{"formula": "BaIr2Co", "sg": "R3m", "xc": "WC", "remark": "doubtful: it includes the strain energy of another functional's geometry", "E_f [eV atom⁻¹]": 0.02}
{"formula": "InPdSr", "sg": "C2/m", "xc": "PBEsol", "E_f [eV atom⁻¹]": -0.61}
{"formula": "WGe5C6", "sg": "C222", "xc": "GFN1-xTB (tight binding)", "volume [Å^3/atom]": 12.9}
{"formula": "AlAu₂Mg", "sg": "P4/mmm", "xc": "PET-OMAD-S (machine-learned potential)", "volume [Å^3/atom]": 16.5}
{"formula": "WSrO₄", "sg": "Cmc2₁", "xc": "PBEsol", "volume [Å^3/atom]": 13.3}
{"formula": "Ba₂SiS₄", "sg": "P2₁/m", "xc": "r2SCAN", "conduction-band effective mass [m₀]": 0.94}
{"formula": "IrRuMoO₆", "sg": "P3m1", "case": "+1% biaxial strain parallel to (0001)", "xc": "r2SCAN", "density of states within about 0.2 eV of the Fermi energy [states/eV per atom]": 0.245, "near-E_F spin polarization [%]": 12.34, "largest local magnetic moment (spin contribution) [Bohr magnetons]": 1.363, "elastic strain energy [meV/atom]": 3.295, "mean biaxial stress (tension positive) [GPa]": 5.388}
{"formula": "Ni2AuAg", "sg": "Fm-3m", "case": "on the lattice of Ni2AuSn", "xc": "GAM", "density of states within about 0.2 eV of the Fermi energy [states/eV per atom]": 1.621, "Fermi-surface average of v_F [10⁵ m/s]": 1.557, "near-E_F spin polarization [%]": -77.73, "largest local magnetic moment (spin contribution) [Bohr magnetons]": 0.337}